DFT results

| crystal | space group | functional | bulk modulus B0 [GPa] | measured |
|---|---|---|---|---|
| Rh4Ir2Pd | R-3m | DFT (r2SCAN) | 290 | - |
| rhombohedral AlTi2N | No. 166 | DFT (r2SCAN) | 163 | AlTi2N (MAX 211): bulk modulus 169 GPa (anvil cell compression) |
| benitoite-type CaKP3O9 | - | DFT (r2SCAN) | 48 | - |
| Fe2TaSn | Fm-3m | DFT (r2SCAN) | 168 | - |
| Ca3GeN3 | R-3 | DFT (r2SCAN) | 82 | - |
| cubic ordered Zr0.5Ti0.5Fe2 | No. 216 | DFT (r2SCAN) | 142 | - |
| Zn5Ga2Al4 | C2/m | DFT (r2SCAN) | 66 | - |
| monoclinic BiHf2 | No. 12 | DFT (r2SCAN) | 103 | - |
| orthorhombic AgY4S2 | No. 63 | DFT (r2SCAN) | 76 | - |
| La2Zn7Ge | P-4m2 | DFT (r2SCAN) | 78 | - |
| Rb2SrTa2O7 | I4/mmm | DFT (r2SCAN) | 97 | - |
| monoclinic Y3La4S8 | No. 12 | r²SCAN+rVV10 | 78 | - |
| monoclinic Ca5Sb2 | No. 15 | r²SCAN+rVV10 | 30 | - |
| orthorhombic Ga3Ir2Ba | No. 63 | DFT (r2SCAN) | 113 | - |
| HfTaNb4 | C2/m | DFT (r2SCAN) | 160 | - |
| tetragonal IrMn3 | No. 123 | DFT (r2SCAN) | 142 | - |
| VCrNiIr | Pmmm | DFT (r2SCAN) | 209 | - |
| Fe6Al5 | C2/m | DFT (r2SCAN) | 138 | - |
| La2Cu4Zn5 | Fmmm | DFT (r2SCAN) | 88 | - |
| Sr2LaMoO6 | P21/c | r²SCAN+U | 129 | - |
| orthorhombic Sn2CaSe3 | No. 71 | r²SCAN+rVV10 | 54 | - |
| Zr5CoSb3 | P63/mcm | DFT (r2SCAN) | 122 | - |
| monoclinic PtFe2O | No. 5 | DFT (r2SCAN) | 143 | - |
| tetragonal Al4Ru5Fe | No. 123 | DFT (r2SCAN) | 224 | - |
| orthorhombic In8Ag3Sr3 | No. 71 | DFT (r2SCAN) | 49 | - |
| tetragonal In2PtRhBa | No. 129 | DFT (r2SCAN) | 82 | - |
| orthorhombic C4H4CuN3O3 | No. 62 | r²SCAN+rVV10 | 25 | - |
| tetragonal La2Ca4Sb3O2 | No. 139 | r²SCAN+rVV10 | 60 | - |
| tetragonal Pd5HfMg4 | No. 123 | DFT (r2SCAN) | 88 | - |
| tetragonal InCaAs | No. 129 | r²SCAN+rVV10 | 42 | - |
| monoclinic C4H2CsN3O4 | No. 14 | r²SCAN+rVV10 | 22 | - |
| tetragonal PdCoCaSi2 | No. 119 | DFT (r2SCAN) | 110 | - |